DFT results

The Mg–C complex (Mg_{Si}–C_{i}) in 4H-SiC (4H polytype, quasi-cubic silicon site, +1 charge state, spin-1/2, approximately Cs symmetry) was studied in DD-PBE0 on HSE06 geometries, where its net spin on all the C atoms equals 0.79 electrons, its net spin on all the Mg atoms equals 0.02 electrons and its net spin on all the Si atoms equals 0.19 electrons.